When Au<sub>5</sub>In<sub>2</sub> in C2/m is calculated with r2SCAN, the interband imaginary permittivity ε″ at 0.5 eV is 88, the interband imaginary permittivity ε″ at 0.75 eV is 54, the interband imaginary permittivity ε″ at 1 eV is 45, the interband imaginary permittivity ε″ at 1.25 eV is 48, the interband imaginary permittivity ε″ at 1.5 eV is 34 and the interband imaginary permittivity ε″ at 2 eV is 17.

When Sr<sub>3</sub>Ag<sub>4</sub>Zn<sub>4</sub> in Immm is calculated with r2SCAN, the interband imaginary permittivity ε″ at 0.5 eV is 96, the interband imaginary permittivity ε″ at 0.75 eV is 58, the interband imaginary permittivity ε″ at 1 eV is 30, the interband imaginary permittivity ε″ at 1.25 eV is 20, the interband imaginary permittivity ε″ at 1.5 eV is 18 and the interband imaginary permittivity ε″ at 2 eV is 8.3.

When Zr3C2N in I4/mmm is calculated with r2SCAN, the interband imaginary permittivity ε″ at 3 eV is 8.9 and the interband imaginary permittivity ε″ at 5 eV is 11.

When NbPd<sub>3</sub> in P6<sub>3</sub>/mmc is calculated with r2SCAN, the interband imaginary permittivity ε″ at 3 eV is 27 and the interband imaginary permittivity ε″ at 5 eV is 7.3.

When CrHfN<sub>2</sub> in I4<sub>1</sub>/amd is calculated with r2SCAN, the interband imaginary permittivity ε″ at 0.5 eV is 2.8, the interband imaginary permittivity ε″ at 0.75 eV is 21, the interband imaginary permittivity ε″ at 1 eV is 13, the interband imaginary permittivity ε″ at 1.25 eV is 8.2, the interband imaginary permittivity ε″ at 1.5 eV is 4.9 and the interband imaginary permittivity ε″ at 2 eV is 2.9.

We ran r2SCAN on SrCuSi in P-6m2 and found that its interband imaginary permittivity ε″ at 0.5 eV is 0.89, its interband imaginary permittivity ε″ at 0.75 eV is 1.6, its interband imaginary permittivity ε″ at 1 eV is 17, its interband imaginary permittivity ε″ at 1.25 eV is 32, its interband imaginary permittivity ε″ at 1.5 eV is 18 and its interband imaginary permittivity ε″ at 2 eV is 6.9.

When SrPd3Ag9 in C2/m is calculated with r2SCAN, the interband imaginary permittivity ε″ at 0.5 eV is 61, the interband imaginary permittivity ε″ at 0.75 eV is 48, the interband imaginary permittivity ε″ at 1 eV is 31, the interband imaginary permittivity ε″ at 1.25 eV is 17, the interband imaginary permittivity ε″ at 1.5 eV is 12 and the interband imaginary permittivity ε″ at 2 eV is 8.7.

We ran r2SCAN on Sr<sub>3</sub>Pt<sub>4</sub>As<sub>4</sub> in Immm and found that its interband imaginary permittivity ε″ at 3 eV is 7.2 and its interband imaginary permittivity ε″ at 5 eV is 5.9.

We ran r2SCAN on Ba<sub>2</sub>BiGaO<sub>6</sub> in Fm-3m and found that its interband imaginary permittivity ε″ at 0.5 eV is 2.2, its interband imaginary permittivity ε″ at 0.75 eV is 2.7, its interband imaginary permittivity ε″ at 1 eV is 2.3, its interband imaginary permittivity ε″ at 1.25 eV is 2.1, its interband imaginary permittivity ε″ at 1.5 eV is 1.9 and its interband imaginary permittivity ε″ at 2 eV is 1.7.

When SmNi2B2 in C2/c, #15 is calculated with r2SCAN, the interband imaginary permittivity ε″ at 0.5 eV is 58, the interband imaginary permittivity ε″ at 0.75 eV is 37, the interband imaginary permittivity ε″ at 1 eV is 32, the interband imaginary permittivity ε″ at 1.25 eV is 24, the interband imaginary permittivity ε″ at 1.5 eV is 22 and the interband imaginary permittivity ε″ at 2 eV is 16.

When La3Pt2Zn4 in C2/m is calculated with r2SCAN, the interband imaginary permittivity ε″ at 3 eV is 7.7 and the interband imaginary permittivity ε″ at 5 eV is 5.9.

We ran r2SCAN on FeCuP<sub>6</sub> in C2/m and found that its interband imaginary permittivity ε″ at 0.5 eV is 31, its interband imaginary permittivity ε″ at 0.75 eV is 22, its interband imaginary permittivity ε″ at 1 eV is 17, its interband imaginary permittivity ε″ at 1.25 eV is 17, its interband imaginary permittivity ε″ at 1.5 eV is 17 and its interband imaginary permittivity ε″ at 2 eV is 16.